- Pt4HfS2Se8 in Cm, freestanding sheet, 1 ML: PET-OMat-S (machine-learned potential) (remark: doubtful: it includes the strain energy of another functional's geometry) formation energy from the elements -0.56 eV/atom